- rhenium–thallium neutral-atom pair in isolation, lowest-energy electronic solution found, vs. two non-interacting atoms: scalar-relativistic LDA (remark: not checked against measurements; lacks spin-orbit coupling, which matters here) pair potential V(r) at r = 2 Å 2.761 eV, pair potential V(r) at r = 2.2 Å -0.214 eV, pair potential V(r) at r = 2.4 Å -1.536 eV, pair potential V(r) at r = 2.6 Å -1.988 eV